First-principles data

We ran r2SCAN+rVV10 on one Cu atom on free-standing monolayer 1H-MoS2 with a 21.8° tilt boundary of pentagons and heptagons, with S-S bonds (where it lands, in a periodic sheet of 120 atoms) (remark: the cell has a second, opposite boundary) and found that its HOMO level, with the atom-side vacuum level as zero is -5.50 eV and its LUMO energy relative to the vacuum level on the atom's side is -5.44 eV.